ZrSc5C3 (Cm) by r²SCAN => mean nearest-neighbour (NN) distance of scandium for a coordination number of 3 2.304 Å, mean nearest-neighbour (NN) distance of zirconium for a coordination number of 3 2.227 Å
Sc₃Y₅O₄ (C2, No. 5) by r²SCAN => mean nearest-neighbour (NN) distance of scandium for a coordination number of 3 2.307 Å, mean nearest-neighbour (NN) distance of yttrium for a coordination number of 3 2.379 Å